First-principles data

Sc7BiO4Te8 (I4mm) by GGA-PBEsol → E_form -1.68 eV per atom
NiCu2 (Cmmm) by AM05 (remark: doubtful: it includes the strain energy of another functional's geometry) → E_form 0.04 eV per atom